Calculated properties

[HSE06+BSE] magnesium bromide (#166): n_BSE(589 nm) = 2.028